Calculated properties

Formula; Symmetry; Theory; Cell volume per atom [Å³ per atom]
bismuth gallium sulfide (BiGaS3); P21/m, No. 11; DFT (PBEsol); 25.5